AuCu2SiS4 (space group #121), (100) face, film thickness 8.0 Å by DFT (r2SCAN) => mean nearest-neighbour (NN) spacing 2.175 Å, slab thickness between the outermost nuclei 8.145 Å, shortest interatomic distance 2.073 Å
ScSeS (space group P-1), (100) surface, 14.9 Å film by hybrid DFT (HSE06) => mean nearest-neighbour (NN) spacing 2.448 Å, slab thickness between the outermost nuclei 13.79 Å, shortest interatomic distance 2.378 Å
ZrTi2SnS8 (space group #156), neutral vacancy on the Ti sublattice (VTi) (site 2 of 2), 36-atom host supercell, chemical potentials taken from the elemental phases by DFT (r2SCAN) (remark: doubtful: it includes the strain energy of another functional's geometry) => formation energy E_f 5.35 eV
Ca3WO6 (space group R-3), Ta substituting for W (site 1 of 2), 1 in 4 by DFT (PBEsol) => substitutional energy 0.24 eV
BaGdS2 (space group C2/m) by PET-OMat-S (machine-learned potential) => average volume per atom 26.9 A^3/atom
YPt2Ni3 (space group #191), neutral Y antisite on the Pt site (YPt), 36-atom supercell by DFT (PBEsol) (remark: doubtful) => net spin magnetic moment per cell 3.365 Bohr magnetons
CuF3, sheet by MS1 => electron affinity χ 8.18 eV
HfZr3MoC5 (space group #160), F-on-C substitution (FC) (site 3 of 5), 1 of 15 replaced by hybrid DFT (HSE06) => D(E) averaged from about 0.4 eV below to about 0.4 eV above E_F 0.201 states/eV per atom